Calculated properties

## gaseous SiCl3(NCO), name: trichloro(isocyanato)silane
binary-encounter-Bethe (BEB) theory on G0W0 levels//ωB97X-D3(BJ) results
remark: not checked against measurements
kiz (Maxwellian, Te = 2 eV): 1.8e-16 m³/s
kiz (Maxwellian, Te = 3 eV): 2.1e-15 m³/s
kiz (Maxwellian, Te = 5 eV): 1.7e-14 m³/s
kiz (Maxwellian, Te = 10 eV): 1e-13 m³/s

## O3 on a c(2×2)-Cl/Cu(100) surface with half a monolayer of Cl in the fourfold hollows, coverage 0.99 per nm², reacted: split into O2 (unbound) and O (on Cu), 1 O-O bond opened
rev-vdW-DF2 results
remark: not checked against measurements; other products may be lower
reactive adsorption energy from the gas (negative if exothermic): -1.41 eV

## silver at the coincidence-lattice interface of molybdenum (110) with the nitrogen-terminated (0001) face of WC-type TaN, solute coverage 1 atom per 1.05 nm², 15:14 coincidence cell, 0.4° rotation, TaN strained 1.4% and -0.7%
RPBE results
remark: not checked against measurements; an idealized interface, with no sites tried inside the TaN
E_seg,min (from a bulk Mo substitutional site, negative if bound): -0.46 eV

## β-Ga2O3(-201) capped with amorphous SiO2, O atom (bonded to 3 Ga at 1.89 to 1.93 Å; 3.0 Å from the defect's centre; 1.4 Å into the β-Ga2O3 from the interface) at interstitial H (charge -1; 1.1 Å into the β-Ga2O3 from the interface) in a stack
r2SCAN ΔSCF on HSE06 geometries results
remark: atoms' shifts narrowly missed their lab check; one small model of the interface; includes a wider rearrangement of the stack; a lower structure may be missing
total O 1s core-level shift referenced to the mean line of defect-free β-Ga2O3: -1.23 eV

## bare GaN (10-10) substrate, surface Ga atom (bonded to 3 N, and to Cl of the adsorbate; 0.1 Å below the adsorbate-free surface's top heavy atom; one of 2 alike) beside intact adsorbed ZrCl4, coverage 1.01 × 10¹⁴ cm⁻²
HSE06 ΔSCF on r2SCAN+rVV10 geometries results
remark: its lab check passed, but had no case like this; its calibration, in a metal, may not carry over
BE(Ga 2p3/2) relative to E_vac of the surface prior to adsorption (single-line experimental calibration): 1122.56 eV

## interstitial B in a stack of amorphous HfO2 between TiN(001) electrodes, 1.3 Å from the electrode's outer plane at interface 1, 8.6×10¹³ per cm²
PBEsol results
remark: one site in one model; not checked against measurements
formation energy at the electrode's Fermi level (against α-rhombohedral B): 1.38 eV

## amorphous In-Ga-Zn oxide (In:Ga:Zn = 1:4:1), Zn atom (bonded to 4 O; 3.65 Å from the defect) at an O vacancy holding two H (charge +2; as one H on metal and a hydroxyl; the missing O was bonded to 1 In, 1 Ga and 1 Zn; nearest metals Ga at 2.1 Å, Zn at 2.2 Å, In at 2.7 Å, Ga at 2.8 Å and Zn at 3.1 Å)
HSE06 on r2SCAN geometries results
remark: such values missed their lab check; a learned potential made the glass
⁶⁷Zn quadrupole coupling constant (C_Q): 22.5 MHz

## interstitial H near the interface of orthorhombic Hf0.5Zr0.5O2(100) on amorphous Al2O3, 5.4 Å into the amorphous Al2O3 from interface 2, bonded to 1 O at charge +1, bonded to 2 Al at charge -1
HSE06 results
remark: one site in one model; this method missed its lab check
Fermi-contact term A_iso for H-1, atom of highest spin density, q = 0: 1287.9 MHz

## Au(111) (clean surface), Ti atom (in Cl3Ti; bonded to 3 Cl, and to 3 Au of the surface) of the adsorbed product of the step TiCl4 → TiCl3* + Cl*, coverage 0.86 × 10¹⁴ cm⁻²
PBEsol ΔSCF on r2SCAN+rVV10 geometries results
remark: its lab check passed, but had no case like this; the real surface's full reconstruction is left out; its calibration, in a metal, may not carry over; the product may have lower forms; less sure for a transition metal in a compound
Ti 2p3/2 core-level binding energy (CLBE, Fermi-level reference, aligned to one measured peak): 455.49 eV

## pristine CoSi2(111) terminated by a complete Si–Co–Si triple layer, F atom (bonded to Mo, and to Si of the surface; one of 3 alike) of intact adsorbed MoF6, coverage 0.91 × 10¹⁴ cm⁻²
RPBE ΔSCF on r2SCAN+rVV10 geometries results
remark: not checked against measurements; partly dissociated, with a bond stretched by over 18%; at best metastable, as a reacted form is lower
F 1s BE shift (after adding the work function of the surface without adsorbates, reference: F attached to Mo in MoF6 vapor): -2.21 eV

## hafnon (hafnium orthosilicate), silver at the hafnium position, Δμi = 0 for all elements, relative to the elemental phases
rev-vdW-DF2 with HSE06 band edges results
remark: not checked against measurements
defect formation energy E^f for a mid-gap Fermi level: 11.11 eV
defect charge state q (EF at midgap): -2 e

## gas-phase dissociative ionization e⁻ + AsH(OiPr)2 → AsH(OiPr)⁺ + OiPr + 2 e⁻
CCSD(T)//ωB97X-D3(BJ) results
remark: not checked against measurements
0 K thermochemical limit for the reaction: 10.94 eV